DFT results

Compound & Symmetry & Case & Method & Remark & Result \\
\hline
Zn4SSe2Te & R3m & - & GGA-PBEsol & - & DOS within ~0.2 eV of EF 0.194 states/eV per atom \\
Cd2SSe & I4_1/amd & - & optB88-vdW & - & cell volume per atom 23 A^3/atom \\
CaHf2Pt2 & I4/mmm & - & PET-OMat-S (machine-learned potential) & - & modulus of rigidity (Hill average) 34.98 GPa; Hill-averaged Young's modulus 94.63 GPa; second-order elastic constant C11 156.9 GPa; second-order elastic constant C12 82.36 GPa; second-order elastic constant C13 85.51 GPa; second-order elastic constant C33 142.8 GPa \\
CdHgS2 & P-4m2 & - & Stillinger-Weber (force field) & - & cell volume per atom 25 A^3/atom \\
Pb4SnSTe4 & R3m & - & GGA-PBEsol & - & Debye temperature (elastic) 198.6 K \\
Ca2MgCrO6 & I4/m & - & r²SCAN & doubtful & mh* (harmonic average over directions) 2.158 m₀ \\
Cs4AuLiAs2 & C2/m & - & r²SCAN & - & density 5.015 g/cm^3; avg. NN distance rNN 3.140 Å; cell parameter a 8.224 Å; cell parameter along the b axis 11.21 Å; lattice parameter c 6.357 Å; lattice parameter β (conventional cell) 90.16 deg \\
Zr2Ta2CoIrSi4 & C222 & - & LDA & - & magnetization M 0.1 μB per atom \\
GaY2Ag & Fm-3m & - & AM05 & - & cell volume per atom 23 A^3/atom \\
GeO & Imm2 & at 1 GPa & optPBE-vdW & without LO-TO splitting & highest Γ-point phonon frequency 573 cm⁻¹ \\
Al2GaB2P5 & Cm & +3% axial strain in the [010] direction & HSE & - & d_max from Ga to its first coordination shell 2.350 Å; mean strain normal to the load axis -0.491 % \\
KTlO2 & R-3m & - & QSGW & - & calculated lowest direct bandgap 3.092 eV \\